DFT results

With GGA-PBEsol, we obtain for tetragonal Pb4SnSTe4 [I4/mmm] (-1.6% [001] uniaxial strain) a strain-induced change in total energy of 3.487 meV per atom and a tension-positive uniaxial stress of -2.256 GPa.

Calculations on Y2Si2O7 [P21/m] (-2% biaxial strain in the (001) plane) with GGA-PBEsol yield a strain-induced change in total energy of 7.967 meV per atom and a mean in-plane stress σ∥ (positive = tensile) of -4.855 GPa.

Calculations on trigonal Ga2Al2NP3 [P3m1] (-1.5% [0001] uniaxial strain) with r²SCAN yield a strain-induced change in total energy of 2.628 meV per atom and a tension-positive uniaxial stress of -3.091 GPa.

With GGA-PBEsol, we obtain for Cd2Zn3S2Te3 [R3m] (-2% biaxial strain in the (0001) plane) a strain-induced change in total energy of 6.935 meV per atom and a mean in-plane stress σ∥ (positive = tensile) of -1.976 GPa.

Calculations on TiRuAl2 [F-43m] (+2.25% biaxial strain in the (111) plane) with GGA-PBEsol yield a strain-induced change in total energy of 15.57 meV per atom and a mean in-plane stress σ∥ (positive = tensile) of 7.531 GPa.

With MACE-MPA-0 (machine-learned potential), we obtain for tetragonal Ru2NiAl3 [P4/mmm] (under uniaxial strain of +1.6% in the [001] direction, other dimensions fixed) a strain-induced change in total energy of 3.288 meV per atom and a tension-positive uniaxial stress of 4.848 GPa.

Calculations on trigonal Mg2LaAs2 [P-3m1] (under biaxial strain of +4.5% in the (0001) plane) with PET-MAD-S 1.6 (machine-learned potential) yield a strain-induced change in total energy of 30.70 meV per atom and a mean in-plane stress σ∥ (positive = tensile) of 4.242 GPa.

Calculations on orthorhombic Bi2GeO5 [Cmc21] (+3% (001) biaxial strain, out-of-plane dimension fixed) with GGA-PBEsol yield a strain-induced change in total energy of 13.91 meV per atom and a mean in-plane stress σ∥ (positive = tensile) of 4.892 GPa.